Calculated properties

MgPt2Al (I4/mmm), (100) surface, 4.1 Å film
functional: LDA
remark: doubtful
work function: 4.39 eV

HfTi2Se6 (P-31m), sheet, 2 layers
functional: r²SCAN+D3(BJ)
average nearest-neighbor distance: 2.572 Å
thickness t measured between outermost atomic centres: 9.176 Å
mean interlayer d-spacing: 6.110 Å

monoclinic Pb3Se2Te (P2/m), (1 1 0) surface plane, 11.4 Å slab
functional: HSEsol
calculated band gap E_g: 0.90 eV

Sr2TiPbO6 (P21/c), neutral O vacancy (site 1 of 3), 40-atom cell
functional: r²SCAN
maximum change in position of a host atom: 0.527 Å